compound  case  theory  remark  solution energy (taking up rock-salt CaO and giving off monoclinic HfO2) [eV per Ca]  magnitude of the dopant-induced change in the vacuum potential step across the slab [eV]
a free-standing (101) film of 6 cation layers cut from tetragonal (P42/nmc) HfO2  indexed on a 3.6 × 3.6 × 5.2 Å cell, bare, doped with 1 Ca for Hf and 1 O vacancy per 45 Å² cell, dopants in the middle layers  r2SCAN+rVV10  not checked against measurements; the doped film is only metastable  -0.003  0.24